1. rhodium (Rh) (Fm3̄m, no. 225), K(Rh): r2SCAN QTAIM atomic charge q(K) 0.54 e, magnetic moment on the K atom 0 Bohr magnetons, relaxation volume 9.1 Å^3, nearest K–Rh separation 2.77 Å